Task: estimate the one-shot HSE06 on r2SCAN+rVV10 orbitals and geometries result for a free-standing (101) film of 5 cation layers cut from non-polar orthorhombic (Pbcn) ZrO2 (indexed on a 5.0 × 5.6 × 5.2 Å cell, bare) (remark: this method missed its lab check; the Pbcn crystal isn't quite a minimum; it may have no barrier to the lower form; only metastable; the k-mesh can miss a band edge).
Answer: bulk-referenced IP of the surface with the higher vacuum energy 7.30 eV and bulk-referenced ionization potential on the side with the lower vacuum level 6.92 eV

Q: What does one-shot HSE06 on r2SCAN+rVV10 orbitals and geometries give for a free-standing (100) slab of antipolar orthorhombic (Pbca) Hf0.5Zr0.5O2 with 6 cation layers (orientation referred to a 10.0 Å × 5.2 Å × 5.1 Å cell, cation planes alternately Hf and Zr, 1 surface O per 27 Å² on each face replaced with 2 Cl apiece) (remark: this method missed its lab check; the k-mesh can miss a band edge)?
A: The ionization energy (IE) from the bulk VBM to the mean vacuum level of the two faces is 9.75 eV.

Q: What does one-shot HSE06 on r2SCAN+rVV10 orbitals and geometries give for an isolated slab with 8 metal-atom layers built from bulk ferroelectric Pca21 HfO2 in the (110) orientation (polar axis: c, adsorbate: O as peroxide, atoms added per face per cell: 1, cell area: 36 Å²) (remark: this method missed its lab check; the k-mesh can miss a band edge)?
A: The ionization energy (IE) from the bulk VBM to the mean vacuum level of the two faces is 8.18 eV.